Within LAK on r2SCAN geometries, a Ga atom (bonded to 5 O; to 6 O without the defect; 2.49 Å from the defect) at an O vacancy holding one H (charge -1; as H on metal; the missing O was bonded to 1 In and 3 Ga; nearest metals Ga at 2.0 Å, Ga at 2.2 Å, Ga at 2.5 Å, In at 2.5 Å and In at 2.9 Å) in amorphous InGaZnO<sub>4</sub> (remark: such values missed their lab check; a learned potential made the glass; metals trap two of the electrons, and in HSE06 such forms are almost never as stable as charge +1) is found to have a ⁷¹Ga C_Q of 18.5 MHz.